Simulation summary

[rSCAN] In4GaScSb6 (indium gallium scandium antimonide) in Pmm2, No. 25: hole mass (harmonic mean over directions) = 0.198 m_e
[HSE06 hybrid DFT] Sn2NiF6 (tin nickel fluoride) in P-3, No. 147, FM: hole mass (harmonic mean over directions) = 3.861 m_e, largest spin moment on one atom = 1.794 μB
[r2SCAN meta-GGA] dolomite CaMgC2O6 in R-3, No. 148, uniaxial strain ∥ [11-20]: +1.6%, transverse dimensions constant (remark: doubtful: two programs disagree under PBEsol): hole mass (harmonic mean over directions) = 4.449 m_e
[MS-PBEl] HfTa2WO10 (hafnium tantalum tungsten oxide) in P4, No. 75, at 10 GPa (remark: doubtful): hole mass (harmonic mean over directions) = 0.563 m_e
[rVV10] C26H12Te8 in P-1, No. 2 (remark: doubtful): hole mass (harmonic mean over directions) = 1.209 m_e
[GLLB-SC] BeO in P42/mnm, -3% uniaxial strain along [100]: hole mass (harmonic mean over directions) = 1.726 m_e
[r²SCAN+D3(BJ)-ATM] Cu2AlInO4 (copper aluminum indium oxide) in R-3m, No. 166, in the Cu2InGaO4 lattice (remark: doubtful): hole mass (harmonic mean over directions) = 3.555 m_e
[MGGAC] InAl6As3Sb4 in R3m, No. 160: hole mass (harmonic mean over directions) = 0.300 m_e
[DFT (PBEsol)] CaOF in C2/m (remark: doubtful): hole mass (harmonic mean over directions) = 7.683 m_e
[DFT (PBEsol)] ScBiS3 in R3c (remark: doubtful: two programs disagree under PBEsol): hole mass (harmonic mean over directions) = 0.936 m_e
[r2SCAN meta-GGA] KBa2BiO5 (potassium barium bismuth oxide) in Immm, No. 71, under biaxial strain of -0.5% in the (010) plane (remark: doubtful): hole mass (harmonic mean over directions) = 1.842 m_e
[r²SCAN+D3(BJ)] Ca2Al2Te5 in P-3m1: hole mass (harmonic mean over directions) = 0.497 m_e
[AM05] Ca2TeF2 in P-3m1, No. 164, under biaxial strain of -1% in the (11-20) plane (remark: doubtful): hole mass (harmonic mean over directions) = 0.614 m_e
[r²SCAN+D3(BJ)] Sn2HfSe5S in Cm, No. 8 (remark: doubtful): hole mass (harmonic mean over directions) = 0.385 m_e
[PBEsol+D3] Au2Al2SeS3 in C2, No. 5: hole mass (harmonic mean over directions) = 0.721 m_e
[LAK] Ga2S2Te in I4_1md, No. 109: hole mass (harmonic mean over directions) = 1.700 m_e
[r²SCAN-L] ZrSn2O6 (zirconium tin oxide) in P-31m, No. 162 (remark: doubtful): hole mass (harmonic mean over directions) = 1.377 m_e
[r2SCAN meta-GGA] HfGeSi2O8 in P3 (remark: doubtful): hole mass (harmonic mean over directions) = 2.397 m_e
[HSE06 hybrid DFT] Cd2InSbO6 in R3, No. 146, uniaxial [0001] strain of +2.25% (remark: doubtful: two programs disagree under PBEsol): hole mass (harmonic mean over directions) = 2.120 m_e
[vdW-DF-cx] InAl2As2Sb in Cm, No. 8: hole mass (harmonic mean over directions) = 0.139 m_e
[r2SCAN meta-GGA] CaWS4 (calcium tungsten sulfide) in P2/c, No. 13: hole mass (harmonic mean over directions) = 0.657 m_e
[PBEsol+D3] CH4N2O in P2_12_12, No. 18: hole mass (harmonic mean over directions) = 2.843 m_e
[DFT-LDA] YGeTaO6 in P312, No. 149, -3% (0001) biaxial strain, out-of-plane dimension fixed (remark: doubtful): hole mass (harmonic mean over directions) = 1.998 m_e
[DFT (PBEsol)] GaAl2B2As5 in R3m, No. 160: hole mass (harmonic mean over directions) = 0.166 m_e
[DFT (PBEsol)] Pb3HgSnS5 (lead mercury tin sulfide) in R3m, No. 160 (remark: doubtful: the gap is so narrow that the bands may be inverted): hole mass (harmonic mean over directions) = 0.311 m_e
[r2SCAN meta-GGA] K2CAs2 in C2/m: hole mass (harmonic mean over directions) = 1.257 m_e
[DFT (PBEsol)] SrReF6 (strontium rhenium fluoride) in R-3, No. 148 (remark: doubtful): hole mass (harmonic mean over directions) = 8.603 m_e
[DFT (PBEsol)] NaMg2AlSeS3 in Cm, No. 8, +2% (010) biaxial strain, out-of-plane dimension fixed (remark: doubtful): hole mass (harmonic mean over directions) = 1.758 m_e
[optB88-vdW] COTe in R3m, No. 160: hole mass (harmonic mean over directions) = 1.486 m_e
[r2SCAN meta-GGA] BaAg2SiS3Se in Cmc21: hole mass (harmonic mean over directions) = 0.502 m_e, energy relative to the Cm order = -0.460 meV/atom
[r²SCAN+rVV10] Ge2ZrF8 in C2/m, No. 12, uniaxial [010] strain of +1% (remark: doubtful): hole mass (harmonic mean over directions) = 1.565 m_e
[DFT-LDA] In3Sc2N5 (indium scandium nitride) in C2/m, No. 12, uniaxial strain ∥ [001]: +3%, transverse dimensions constant: hole mass (harmonic mean over directions) = 0.459 m_e